DFT results

Sc5MgAg6 (space group Immm) / DFT-r2SCAN / ε″ (interband, 0.5 eV): 68 / ε″ (interband, 0.75 eV): 23 / ε″ (interband, 1 eV): 14 / ε″ (interband, 1.25 eV): 9.7 / ε″ (interband, 1.5 eV): 7.5 / ε″ (interband, 2 eV): 7.7
LaAgGa$_3$ intermetallic (space group I4mm, #107) / DFT-r2SCAN / V$_{zz}$ at the La nucleus: 5.21 ×10²¹ V/m² / EFG asymmetry parameter η at the La site: 0.00 / modulus of the lanthanum nuclear quadrupole coupling e²Qq/h: 26.0 MHz / highest-frequency La NQR line: 5.57 MHz / V$_{zz}$ at the Ag nucleus: -2.07 ×10²¹ V/m² / EFG asymmetry parameter η at the Ag site: 0.00
RhPtSn4 (space group P4/mmm) / DFT-r2SCAN / optical reflectivity R at 450 nm: 56 % / optical reflectivity R at 550 nm: 55 % / optical reflectivity R at 633 nm: 51 % / optical reflectivity R at 650 nm: 51 %
YPd$_4$ intermetallic (space group Imma, #74) / DFT-r2SCAN / mean ε2 over 800–2500 nm (interband only, no Drude term): 29
MgNiRh intermetallic (space group Imma, #74) / DFT-r2SCAN / ħω_p (intraband, unscreened): 4.63 eV / minimum unscreened plasma energy over polarizations: 4.08 eV / position of the lowest plasmon resonance: 10.20 eV / LSPR quality factor −ε′/ε″ (λ = 633 nm): 0.71 / solar absorptance at zero transmittance: 30 % / daylight transmission at 10 nm thickness: 25 %
Zr$_3$AgGa$_3$ intermetallic (space group C2/m, #12) / DFT-r2SCAN / bulk modulus K: 123 GPa
Ca4Ag3Ga (space group Pmm2) / DFT-r2SCAN / absorption cross section per unit volume of a small sphere in water from 400 to 700 nm: 39 μm²/μm³ / absorption cross section per unit volume of a small sphere in water from 700 to 1350 nm: 5.5 μm²/μm³
Mo$_2$FeB$_2$ (molybdenum iron boride) (space group P4/mbm, #127) / DFT-r2SCAN / Fermi-level density of states: 0.38 per eV per atom